{"formula": "NbMo3S4Se4", "sg": "P-6m2", "case": "neutral Se vacancy (next to 3 Mo), 36-atom cell", "xc": "rVV10", "N(E) within ~0.4 eV of E_F [states/eV per atom]": 0.321}
{"formula": "ordered Hg₀.₇₅Zn₀.₂₅Te", "sg": "No. 121", "case": "(100) facet, t_film = 6.4 Å", "xc": "r2SCAN+D3(BJ)-ATM", "remark": "doubtful: the cells may differ in a second way, such as a distortion that only some of them made, so their differences needn't come from the stated change", "electron affinity [eV]": 4.20}
{"formula": "HfCo₆Zn₅", "sg": "No. 65", "xc": "r2SCAN", "remark": "doubtful: it includes the strain energy of another functional's geometry", "formation energy per atom [eV atom⁻¹]": 0.02}
{"formula": "Mn2FeCo", "case": "(11-20) film, about 7 Å thick, with Cr for the outermost Mn", "xc": "PBEsol", "remark": "doubtful", "N(E) within ~0.2 eV of E_F [states/eV per atom]": 1.387, "spin polarization P close to the Fermi level [%]": -4.92, "maximum atom-resolved spin moment [μ_B]": 2.953}